Calculated properties

Calculations on a 2D sheet of carbon (C) with SCAN yield a wavenumber of the lowest-lying optical phonon at the Brillouin zone centre (negative if imaginary) of 856.5 1/cm.
With TPSS, we obtain for TiIrSi2 (P21/m) (+2.25% uniaxial strain along [001]) a density of states within about 0.2 eV of the Fermi energy of 0.578 states/eV per atom.
With EAM (force field), we obtain for L11 CuNi ((0001)-plane biaxial strain: -2.4%) a strain energy Es of 15.45 meV per atom and a half-trace of the in-plane stress tensor (compression negative) of -9.689 GPa.
Calculations on 3C-carborundum (F-43m) (uniaxial strain ε = +0.75% along [110]) with GGA-PBEsol (remark: doubtful: the result may have an error that comes from the set-up or the analysis) yield a conduction-band effective mass of 0.29 m₀. Experiment gives unstrained SiC (zincblende, F-43m) an electron mass of 0.31 m_e.
With PET-MAD-S 1.6 (machine-learned potential), we obtain for Pb3Ge2Sn (P3m1) an atomic volume of 34.1 Å³/atom.
With GGA-PBE, we obtain for CaCdHg6S8 (P-42m) a calculated smallest direct gap of 0.228 eV.
With GGA-PBEsol, we obtain for a 2D sheet of BiGeSbTe4 (remark: doubtful) an ionisation energy of 4.66 eV.
Calculations on N2OSiZr (Cc) (same cell size and shape as GeSiN2O) with GGA-PBEsol yield a conduction-band effective mass of 1.63 m₀.
With GFN1-xTB (tight binding), we obtain for AlGa2In3P6 (P31m) ((0001)-plane biaxial strain: -2%) an atomic volume of 23.3 Å³/atom.
With GGA-PBE, we obtain for MgO6Sc2Si (P-6m2) (P = 3 GPa) a lattice parameter a of 3.334 Å, a unit-cell parameter c of 11.16 Å, a D_calc of 3.683 g cm⁻³, a mean NN distance of 1.877 Å and a ⟨dNN⟩ (Sc site, 3-fold coordination) of 2.016 Å.
Calculations on IrO8Ru3 (P2/m) with GGA-PBE yield a lattice parameter a of 4.523 Å, a cell parameter along the b axis of 3.144 Å, a unit-cell parameter c of 9.052 Å, a D_calc of 8.042 g cm⁻³, a mean NN distance of 1.957 Å and a β (conventional cell) of 90.02 degrees.
Calculations on Ge4S2SeTe (Cm) (uniaxial strain ε = -1.5% along [001]) with RPBE (remark: doubtful: it relaxed to a cell whose proportions differ from the given one's by over 8%) yield an atomic volume of 26.1 Å³/atom.